First-principles data

compound	symmetry	functional	shear modulus μ [GPa]	elastic modulus (E) [GPa]	Poisson's ratio	density [g/cc]	K [GPa]	Ranganathan–Ostoja-Starzewski anisotropy index
Pt2CuB	Cmcm	r2SCAN	62.6	172	0.38	15.5	230	3.7